{"formula": "amorphous SiO2 with 4.1 OH per nm²", "case": "band of the O-H stretch of hydrogen-bonded OH bonded to Si (the lower in wavenumber of 2 such; one mode per cell) at the reacting site before the step (O)2Hf(NEtMe)2* + H2O → (O)2Hf(NEtMe)(OH)* + HNEtMe (earlier: Hf(NEtMe)4 binds at O-H and loses NEtMe as HNEtMe, then the grafted group loses NEtMe as HNEtMe to another O-H), 1.5 nm² cell", "xc": "r2SCAN+rVV10", "remark": "such values missed their lab check in r2SCAN+rVV10; one small patch, and a learned potential made the glass", "harm. freq. [cm^-1]": 3482, "ν̃_harm with H replaced by ²H [cm^-1]": 2540}
{"formula": "zinc-blende GaAs", "sg": "F-43m", "case": "N on As's site next to S on As's site, charge +1", "xc": "DFT-r2SCAN", "remark": "such values missed their lab check; one k-point can split like atoms by about 0.3 eV", "initial-state As 3d core-level binding-energy shift relative to the perfect crystal, averaged over 2 atoms 3.3 Å from the defect center [eV]": 0.27, "initial-state As 3d core-level binding-energy shift relative to the perfect crystal, averaged over 2 atoms 3.4 Å from the defect center [eV]": 0.31, "initial-state As 3d core-level binding-energy shift relative to the perfect crystal, averaged over 2 atoms 4.4 Å from the defect center [eV]": 0.18, "As 3d XPS binding energy shift from the pristine host (initial-state approximation, one atom 5.2 Å away from the defect center) [eV]": 0.16}
{"formula": "HF-induced cleavage of the In-O bond in the In(OH)2(H2O)-OGa(OH)2(H2O) cluster model of an In, Ga, Zn or Sn oxide (e.g. IGZO or ITO), in aqueous solution", "case": "3 additional explicit water molecules, 1 M etchant, pathway in which the metal first binds the incoming group", "xc": "PBE0-D3(BJ)/SMD//B3LYP-D4", "remark": "this method missed its lab check; includes the metal's uptake of water; the metal may hold too few waters; forms with a further bridge, which can be much lower, were left out", "G_rel of the product complex (25 °C, reference: infinitely separated reactants) [kJ/mol]": -53.9}
{"formula": "C", "sg": "Fd-3m", "case": "Mo on C's site, charge 0, spin 1, about Td symmetry, nucleus: C with 4 C at 1.52 to 1.54 Å, 5.07 Å from the atom with the most spin, mean of 12 alike", "xc": "DFT-HSE06", "¹³C hyperfine tensor eigenvalue with the smallest absolute value [MHz]": 0.62, "intermediate-magnitude principal value of the ¹³C hyperfine tensor [MHz]": 0.72, "¹³C hyperfine principal value Azz (largest in magnitude) [MHz]": 1.08, "core polarisation term of the ¹³C isotropic HFCC [MHz]": 0.00}
{"formula": "amorphous indium gallium zinc oxide with an atomic ratio of In:Ga:Zn = 4:1:1", "case": "O atom (bonded to 2 In and 1 Ga; 3.05 Å from the defect) at an O vacancy (charge 0; the missing O was bonded to 3 In; nearest metals In at 1.7 Å, In at 2.1 Å, In at 2.5 Å, In at 3.1 Å and In at 3.1 Å)", "xc": "DFT-r2SCAN", "remark": "not checked against measurements; a learned potential made the glass; it may ionize in a larger cell; with the core hole its sign may differ", "O 1s XPS binding energy shift (initial-state approximation) referenced to the mean of all O sites in the defect-free film [eV]": -0.01, "O 1s binding energy shift without final-state effects, relative to the same atom in the absence of the defect [eV]": 0.17}
{"formula": "thermal ALD of NiSi on Ni/Si-terminated NiSi(111) from NiCp2, then SiHCl3, then H2", "case": "doses: 10 Pa for 2 s then 100 Pa for 10 s then 100 Pa for 10 s, with 5 s purges", "xc": "a mean-field microkinetic model on r2SCAN+rVV10//rev-vdW-DF2 (worse than guessing on published processes)", "remark": "this model missed its lab check; the model has no sink for the precursor's carbon, so any that stays limits growth; some by-products' volatility is assumed; no growth of NiSi, with solid SiC favoured; that may be false, as this functional puts deposition too far uphill", "net number of Ni atoms deposited per unit area per cycle at 300 °C [atoms/nm²]": 0.0066, "net number of Si atoms deposited per unit area per cycle at 300 °C [atoms/nm²]": 0.0071}
{"formula": "W diffusion along the Σ7 (21-30)[0001] symmetric tilt grain boundary in hcp Ru", "xc": "DFT-PBEsol", "remark": "the same calculation in r2SCAN missed its lab check", "Q along [0001] (formation + migration) [eV]": 2.89, "Q along [4-510] (formation + migration) [eV]": 3.97}
{"formula": "wurtzite AlN", "sg": "P6_3mc", "case": "(Zn_Al + Y_Al) complex, charge -1, atom: N with 2 Al at 1.82 Å, 1 Zn at 2.01 Å and 1 Y at 2.15 Å, 2.0 Å from the defect", "xc": "r2SCAN ΔSCF", "remark": "such values missed their lab check", "binding-energy shift of the N 1s photoemission peak from its position in the defect-free material [eV]": -1.43, "initial-state contribution to the N 1s core-level shift relative to the perfect crystal [eV]": -1.15, "screening contribution to the N 1s binding-energy shift with respect to the pristine crystal [eV]": -0.28}
{"formula": "beta-Ga2O3", "sg": "C2/m", "case": "Mg on Ga's site next to S on O's site, charge 0, spin 1/2, on the O site with 3 Ga at a mean 1.91 Å and the Ga site with 6 O at a mean 2.00 Å, about C1 symmetry, nucleus: Ga with 6 O at 1.92 to 2.07 Å, 3.19 Å from the atom with the most spin", "xc": "DD-PBE0 on HSE06 geometries", "remark": "this charge is never the stable one; the isotropic part lacks core polarization", "isotropic hyperfine parameter a(⁶⁹Ga) [MHz]": -21.9, "dipolar hyperfine coupling T(⁶⁹Ga) (A∥ = A_iso + 2T) [MHz]": -0.41}
{"formula": "elementary step Si2H6* → SiH3SiH2* + H* on NbSi2(10-12) (Si termination) with CH3O pre-adsorbed at 7.8 per nm²", "case": "simulation cell of 1.53 nm² in the surface plane", "xc": "harmonic transition-state theory on optB88-vdW//rev-vdW-DF2", "remark": "the same calculation in rev-vdW-DF2 missed its lab check on clean surfaces' barriers; the surface itself rearranges; an adsorbed state may be short-lived; the barrier may be far too high, as the top wasn't joined to the reactant; no saddle, as the path falls straight to the products", "log10 of the reverse rate coefficient in s⁻¹ per surface site at 300 °C, for unit coverages of the reacting species": 7.6}
{"formula": "HfO2", "sg": "Pca2_1", "case": "(N_O + La_Hf) complex, most stable geometry for each charge state", "xc": "DFT-r2SCAN", "remark": "not checked against measurements", "lowest principal elastic dipole moment at charge 0 (positive sign: defect expands the lattice) [eV]": 13.8, "second-largest principal component of the elastic dipole tensor for charge state 0 (positive if the defect expands the lattice) [eV]": 16.5, "largest eigenvalue of the defect force-dipole tensor at charge 0 (positive when the defect expands the lattice) [eV]": 29.4}
{"formula": "A-type La2O3", "case": "point defect Ni_La, charge +1, spin 2, about Cs symmetry, nucleus: La with 7 O at 2.37 to 2.76 Å, 3.93 Å from the atom with the most spin, mean of 2 alike", "xc": "PBEsol on HSE06 geometries", "remark": "hardly checked against measurements for such a metal; a lower, rearranged state exists; the isotropic part lacks core polarization", "¹³⁹La isotropic hyperfine coupling constant [MHz]": 5.23, "¹³⁹La dipolar hyperfine term A_dip (A∥ = A_iso + 2A_dip) [MHz]": 1.69}
{"formula": "monoclinic ZrO2", "sg": "P2_1/c", "case": "(Mg_Zr + Ge_Zr) complex, charge -1, spin 1/2, about C1 symmetry, nucleus: Mg with 6 O at 2.07 to 2.32 Å, part of the defect, 2.91 Å from the atom with the most spin", "xc": "r2SCAN on HSE06 geometries", "remark": "this charge is never the stable one; the isotropic part lacks core polarization", "isotropic part of the ²⁵Mg hyperfine tensor [MHz]": 0.26, "b(²⁵Mg) = (A∥ − a)/2 [MHz]": -0.16}
{"formula": "gas-phase ligand exchange TiH2CpCl + SiH4 → TiH3Cp + SiH3Cl", "xc": "ωB97X-D3(BJ)", "Ti–Cl bond distance (reacting bond, first reactant) [Å]": 2.20, "Ti–Cl Mayer bond order in the first reactant (reacting bond)": 1.08, "q(Ti) (Hirshfeld, reactant 1) [e]": 0.34, "R_Si–H (reacting bond in reactant 2) [Å]": 1.48, "Si–H Mayer bond order in the second reactant (reacting bond)": 0.96, "Hirshfeld (stockholder) charge of silicon in the second reactant [e]": 0.29}
{"formula": "Bi2Te3", "sg": "R-3m", "case": "cleavage on the (0001) plane, tetradymite structure, cleavage between planes spaced 2.97 Å, Te termination on each face", "xc": "r2SCAN+rVV10", "decohesion energy without relaxation at a separation of 1.05 Å beyond the equilibrium interplanar spacing [J/m2]": 0.096, "decohesion energy without relaxation at a separation of 1.4 Å beyond the equilibrium interplanar spacing [J/m2]": 0.135, "decohesion energy without relaxation at a separation of 1.9 Å beyond the equilibrium interplanar spacing [J/m2]": 0.182, "decohesion energy without relaxation at a separation of 2.6 Å beyond the equilibrium interplanar spacing [J/m2]": 0.224, "decohesion energy without relaxation at a separation of 3.6 Å beyond the equilibrium interplanar spacing [J/m2]": 0.256, "decohesion energy for complete rigid separation [J/m2]": 0.299}
{"formula": "pre-reactive complex for the protonolysis reaction RhF5I + HI → RhF4I2 + HF in the gas phase", "case": "multiplicity: doublet", "xc": "r2SCAN-D4//ωB97X-D3(BJ)", "remark": "not checked against measurements; spin-contaminated; a ground state's spin is unsure", "enthalpy relative to the separated reactants at 298 K [kJ/mol]": -46.8}
{"formula": "molybdenum interstitial in amorphous TaC", "case": "seeded in the largest open-volume sites and relaxed, site-averaged", "xc": "RPBE on r2SCAN geometries", "remark": "not checked against measurements; a learned potential made the glass; an estimate, as the glass settled further at some sites; the glass settled further at some sites", "incorporation energy with respect to bulk Mo [eV]": -0.30}
{"formula": "the fourth intermediate in the aqueous cleavage of the Si-Ge bond of Si(OH)F2-GeH3 (a cluster model of SiGe) by HF2⁻", "case": "3 further explicit waters, etchant at 1 mol/L, associative path; at this point: with the bond broken and a new group on the center", "xc": "B3LYP-D4/C-PCM", "silicon–germanium separation along the bond to the leaving group [Å]": 5.527}
{"formula": "RuCl4 + (CH3)3CNH2 → Ru((CH3)3CNH)Cl3 + HCl (protonolysis, gas phase)", "xc": "ωB97X-D3(BJ)", "remark": "a ground state's spin is unsure", "molar reaction entropy ΔrS at T = 298 K and p = 1 bar [J/(mol K)]": -17.7, "reaction zero-point energy change ΔE_ZPE [kJ/mol]": -10.4}
{"formula": "Si2N2O", "sg": "Cmc2_1", "case": "(P_Si + Al_Si) complex, charge +1, spin 1/2, about C1 symmetry, nucleus: Si with 1 O at 1.61 Å and 3 N at 1.70 to 1.77 Å, 1.77 Å from the atom with the most spin", "xc": "PBEsol on HSE06 geometries", "remark": "the isotropic part lacks core polarization", "Si-29 contact hyperfine constant [MHz]": 17.0, "silicon-29 dipolar hyperfine coupling constant (A∥ − A_iso)/2 [MHz]": -0.11}
{"formula": "AlH(CH3)2Cl adsorbate on Al/Cu-terminated η2-CuAl(001) slab (axes b < c < a)", "xc": "r2SCAN+rVV10//rev-vdW-DF2", "remark": "the same calculation in rev-vdW-DF2 missed its lab check", "formation energy referenced to solid Al and gas-phase CH4, HCl and H2 [eV]": -1.76}
{"formula": "gas-phase abstraction Si(CH3)3(N(CH3)2) + NH2 → Si(CH3)3(N(CH2)(CH3)) + NH3", "xc": "transition-state theory with Eckart tunneling on PBE0-D3(BJ)//ωB97X-D3(BJ)", "decadic logarithm of the reaction rate constant in cm³ per molecule per second at 100 °C in the high-pressure limit": -12.5, "decadic logarithm of the reaction rate constant in cm³ per molecule per second at 200 °C in the high-pressure limit": -12.6, "decadic logarithm of the reaction rate constant in cm³ per molecule per second at 300 °C in the high-pressure limit": -12.7, "decadic logarithm of the reaction rate constant in cm³ per molecule per second at 400 °C in the high-pressure limit": -12.7}
{"formula": "bare Pd(111) slab", "case": "Si atom (in ClSi; bonded to Cl, and to 3 Pd of the surface) of reacted Si2Cl6 (split into Cl3Si (on Pd), 2 × Cl (on Pd) and ClSi (on Pd)), coverage = 0.95/nm2", "xc": "r2SCAN ΔSCF on r2SCAN+rVV10 geometries", "remark": "its lab check passed, but had no case like this; other products may be lower", "EB(Si 2p3/2) (EF = 0, calibrated to one experimental line) [eV]": 100.00}
{"formula": "AlCl* + H* → Al* + HCl* on the Al-terminated Ni2Al3(10-11) surface", "xc": "r2SCAN+rVV10//rev-vdW-DF2", "remark": "the same calculation in rev-vdW-DF2 missed its lab check; probably too high; only an estimate, as no saddle converged", "Ea relative to separately adsorbed reactants [eV]": 2.46}